Compound & Case & Functional & Remark & Nuclear quadrupole coupling constant C_Q of ⁶⁷Zn [MHz] & Asymmetry parameter of the nuclear quadrupole interaction \\
\hline
amorphous Ga-Zn oxide (Ga:Zn = 1:5) & Zn atom (bonded to 4 O and 1 H; to 4 O without the defect; 2.24 Å from the defect) at interstitial H (charge -1; as H on metal; nearest metals Zn at 1.7 Å, Ga at 1.8 Å, Zn at 2.2 Å, Zn at 3.0 Å and Zn at 3.1 Å) & r2SCAN & such values missed their lab check; a learned potential made the glass; usually not the lowest form at this charge; the sign means little, as η is near 1 & 18.3 & 0.95 \\